Computed values

Crystal; Case; Functional; Remark; Quadrupole coupling C_Q of ¹⁷O [MHz]; Field-gradient asymmetry η
non-crystalline In-Ga oxide of metal composition In:Ga = 1:2; "O atom (bonded to 1 In and 2 Ga; 2.81 Å from the defect) at an O vacancy (charge +2; the missing O was bonded to 2 In and 1 Ga; nearest metals In at 2.2 Å, In at 2.3 Å, Ga at 2.8 Å, Ga at 3.3 Å and Ga at 3.5 Å)"; r2SCAN; "such values missed their lab check; a learned potential made the glass; includes a lasting rearrangement of the glass"; 5.91; 0.14